Computed values

formula, space group, functional, result
Li2Ga2SeS3, C2, HSE, onset of strong absorption (10 per μm) 4.583 eV; reflectance at 589 nm 14.63 %; refractive index at 589 nm 2.239; extinction coefficient at 589 nm 0.000; refractive index at 193 nm 2.870; extinction coefficient at 193 nm 1.199
Cu2ZnGa2Se4S, Cm, HSE, onset of strong absorption (10 per μm) 2.520 eV; reflectance at 589 nm 25.14 %; refractive index at 589 nm 2.981; extinction coefficient at 589 nm 0.282; refractive index at 193 nm 2.603; extinction coefficient at 193 nm 1.704
Ir2As2TeSe, No. 4, HLE16, onset of strong absorption (10 per μm) 1.462 eV; reflectance at 589 nm 53.34 %; refractive index at 589 nm 5.271; extinction coefficient at 589 nm 2.420; refractive index at 193 nm 1.644; extinction coefficient at 193 nm 2.089
YAgZrS4, No. 74, HSE, onset of strong absorption (10 per μm) 3.071 eV; reflectance at 589 nm 22.44 %; refractive index at 589 nm 2.797; extinction coefficient at 589 nm 0.093; refractive index at 193 nm 2.383; extinction coefficient at 193 nm 1.300
Zr2MoW3O16, No. 1, GGA-PBEsol, onset of strong absorption (10 per μm) 3.340 eV; reflectance at 589 nm 19.86 %; refractive index at 589 nm 2.608; extinction coefficient at 589 nm 0.000; refractive index at 193 nm 1.995; extinction coefficient at 193 nm 1.296
Ag3Sc2AlO6, No. 12, HSE, onset of strong absorption (10 per μm) 4.132 eV; reflectance at 589 nm 15.24 %; refractive index at 589 nm 2.281; extinction coefficient at 589 nm 0.000; refractive index at 193 nm 1.898; extinction coefficient at 193 nm 1.321
arsenopyrite-type RhP2, P21/c, GW (G₀W₀@r2SCAN), onset of strong absorption (10 per μm) 1.734 eV; reflectance at 589 nm 44.95 %; refractive index at 589 nm 4.865; extinction coefficient at 589 nm 0.978; refractive index at 193 nm 1.847; extinction coefficient at 193 nm 2.493
Mg4ZnSSe4, No. 1, r2SCAN-L, onset of strong absorption (10 per μm) 4.098 eV; reflectance at 589 nm 16.08 %; refractive index at 589 nm 2.339; extinction coefficient at 589 nm 0.000; refractive index at 193 nm 1.984; extinction coefficient at 193 nm 1.611
Zn2SnSe3S, No. 8, HSEsol, onset of strong absorption (10 per μm) 2.755 eV; reflectance at 589 nm 22.22 %; refractive index at 589 nm 2.771; extinction coefficient at 589 nm 0.171; refractive index at 193 nm 2.283; extinction coefficient at 193 nm 1.818
Ba3SrSnS5, No. 8, GGA-PBEsol, onset of strong absorption (10 per μm) 1.646 eV; refractive index at 193 nm 1.940; extinction coefficient at 193 nm 1.602
Ca6Sn2NF, No. 225, LDA, onset of strong absorption (10 per μm) 0.887 eV; reflectance at 589 nm 41.60 %; refractive index at 589 nm 3.405; extinction coefficient at 589 nm 1.979; refractive index at 193 nm 0.874; extinction coefficient at 193 nm 1.327
CsRbLiSb, P21/m, HSE, onset of strong absorption (10 per μm) 2.192 eV; reflectance at 589 nm 28.01 %; refractive index at 589 nm 3.201; extinction coefficient at 589 nm 0.372; refractive index at 193 nm 0.980; extinction coefficient at 193 nm 0.939
YLuS3, No. 63, HSE, onset of strong absorption (10 per μm) 3.275 eV; reflectance at 589 nm 21.44 %; refractive index at 589 nm 2.724; extinction coefficient at 589 nm 0.002; refractive index at 193 nm 2.380; extinction coefficient at 193 nm 1.987
LiGaSeS, No. 24, HSE, onset of strong absorption (10 per μm) 4.353 eV; reflectance at 589 nm 15.38 %; refractive index at 589 nm 2.290; extinction coefficient at 589 nm 0.000; refractive index at 193 nm 2.779; extinction coefficient at 193 nm 1.487
ZrW2O8, C2/c, GGA-PBEsol, onset of strong absorption (10 per μm) 3.458 eV; reflectance at 589 nm 19.85 %; refractive index at 589 nm 2.607; extinction coefficient at 589 nm 0.000; refractive index at 193 nm 1.913; extinction coefficient at 193 nm 1.282
BaTiAsPO8, P3, GGA-PBEsol, onset of strong absorption (10 per μm) 3.249 eV; reflectance at 589 nm 13.66 %; refractive index at 589 nm 2.172; extinction coefficient at 589 nm 0.000; refractive index at 193 nm 1.871; extinction coefficient at 193 nm 0.704